DFT results

Cs2TiBr4F2 [C2/m] by r²SCAN+rVV10 -> average volume per atom 29.2 A^3/atom
ruthenium zinc silicide Ru₆ZnSi₅ [Immm] by DFT-r2SCAN -> average volume per atom 12.4 A^3/atom
Ba3SrPt [C2/m] by r²SCAN+rVV10 -> average volume per atom 50.8 A^3/atom
SrCuAuP [P4/nmm] by DFT-r2SCAN -> average volume per atom 20.6 A^3/atom